First-principles data

At the DFT (PBE) level, a substitutional scandium dopant (ScTi) in α-titanium (1 in every 36 substituted) shows an electronic density of states near the Fermi level (within about 0.4 eV) of 1.250 states/eV per atom.